Computed values

bare Cu(111), reaction HfCp(NMe2)3 → Hf(C5H5)(NMe2)2* + NMe2* (HfCp(NMe2)3 = (cyclopentadienyl)tris(dimethylamido)hafnium) at a full inhibitor layer of benzotriazole (bound by benzotriazole → C6H4N3* + ½ H2; 4.7 per nm²), less one molecule per cell,, 1.48 nm² cell by rev-vdW-DF2//r2SCAN+rVV10 (remark: not checked against measurements; a surface atom is drawn up, over an unknown barrier; from a constrained structure, not a true saddle; the inhibitors move aside, over an unknown barrier) -> transition-state energy referenced to the reactants at infinite separation 2.30 eV, ΔE‡ (from the adsorbed state) 2.98 eV, inhibitor-induced shift in transition-state energy (inhibited minus uninhibited surface, each at its best site) 2.50 eV